| Compound | Space group | System | Theory | Remark | γ_surf [J m⁻²] | expt. |
|---|---|---|---|---|---|---|
| L10 FePt(110) slab | #123 | d_slab = 7.6 Å | MACE-MPA-0 (machine-learned potential) | - | 2.0 | - |
| ZrB12 | Fm-3m | (001) surface, 11.1 Å film | GGA-PBEsol | - | 4.0 | - |
| monoclinic ordered Sn₀.₂₅Ge₀.₇₅Se₀.₅Te₀.₅(010) slab | #8 | d_slab = 10.3 Å | PET-OMat-S (machine-learned potential) | - | 0.3 | - |
| orthorhombic PtSi | Pnma | (010) surface, 7.3 Å film | CHGNet 0.3.0 (machine-learned potential) | - | 0.7 | - |
| RhCu | P-6m2 | (11-20) surface, 8.0 Å film | GGA-PBEsol | doubtful: it includes the strain energy of another functional's geometry | 2.2 | - |
| rhombohedral HfSiC₂(11-20) slab | #160 | d_slab = 9.8 Å | GGA-PBE | doubtful: it includes the strain energy of another functional's geometry | 1.3 | - |
| PtCuAl4 | R-3m | (11-20) surface, 8.2 Å film | GGA-PBEsol | - | 1.5 | - |
| Sc4AlInN6 | C2/m | (010) surface, 14.0 Å film | LDA | doubtful: it includes the strain energy of another functional's geometry | 2.9 | - |
| orthorhombic SiO₂(100) slab | #33 | d_slab = 10.3 Å | PET-OMat-S (machine-learned potential) | - | 1.9 | SiO2 (phase not stated): mean surface energy = 0.3 J/m² |
| delta′-Ti₂N(100) slab | - | d_slab = 6.2 Å | AM05 | doubtful: it includes the strain energy of another functional's geometry | 2.1 | - |
| AlB2-type ZrB₂(11-20) slab | #191 | d_slab = 4.7 Å | GGA-PBEsol | - | 3.7 | - |
| tetragonal SrNi₂Ge₂(100) slab | #139 | d_slab = 12.4 Å | LDA | doubtful: it includes the strain energy of another functional's geometry | 1.3 | - |
| trigonal ordered In₀.₅Ga₀.₅P₀.₅As₀.₅(11-20) slab | #156 | d_slab = 6.2 Å | PET-OMAD-S (machine-learned potential) | - | 0.6 | - |
| cubic VN(110) slab | #216 | d_slab = 13.8 Å | LDA | - | 1.9 | - |
| In2O3 | C2/c | (001) surface, 10.6 Å film | LDA | doubtful: it includes the strain energy of another functional's geometry | 1.0 | - |
| AuCu3Sn4 | P-3m1 | (10-10) surface, 3.7 Å film | GGA-PBE | - | 0.6 | - |